SrIr2Zn2B (space group #123) by r2SCAN => σ_abs/V for a small spherical nanoparticle in water at λ = 400–700 nm 14 μm²/μm³, σ_abs/V for a small spherical nanoparticle in water at λ = 700–1350 nm 6.8 μm²/μm³